DFT-r2SCAN predicts that InZr3N2(20-21) surface (P6_3/mmc) has a surface energy of 1.62 J m-2.
DFT-r2SCAN gives LaHo2Si4(100) surface (Immm) a surface energy of 1.08 J m-2.
DFT-r2SCAN predicts that Fe4Ni3(103) surface (I4/mmm) has a surface energy of 2.58 J m-2.
DFT-r2SCAN gives Fe11Pt5(101) surface (P4/mmm) a surface energy of 1.93 J m-2.
DFT-r2SCAN gives SrRh3P2(11-3) surface (C2/m) a surface energy of 1.19 J m-2.
DFT-r2SCAN gives Mg15Cd8ZnTe8Se16(13-1) surface (P1) a surface energy of 0.38 J m-2.
r²SCAN+rVV10 gives the (111) surface of Lu2Sn2O7 (Fd-3m) a surface energy of 1.49 J m-2.
DFT-r2SCAN predicts that La2IrO6(111) surface (P2_12_12_1) (remark: perhaps lowered by a distortion) has a surface energy of 0.91 J m-2.
DFT-r2SCAN gives NaBiTe2(10-17) surface (R-3m) a surface energy of 0.28 J m-2.
DFT-r2SCAN gives the (10-10) surface of GdScO3 (P63cm) a surface energy of 1.25 J m-2.
DFT-r2SCAN predicts that NiFe8Ga7Te8O48(11-1) surface (C2) has a surface energy of 1.03 J m-2.
DFT-r2SCAN gives Sn7TaW8O32(01-1) surface (P1) (remark: perhaps lowered by a distortion) a surface energy of 0.51 J m-2.
DFT-r2SCAN predicts that NbMoC(120) surface (Fdd2) has a surface energy of 2.79 J m-2.
DFT-r2SCAN gives the (100) surface of SnIrSe (P21/c) a surface energy of 1.07 J m-2.
DFT-r2SCAN gives elpasolite Cs2NaInF6(110) surface a surface energy of 0.42 J m-2.
DFT-r2SCAN predicts that spinel MgSc2S4(100) surface has a surface energy of 0.62 J m-2.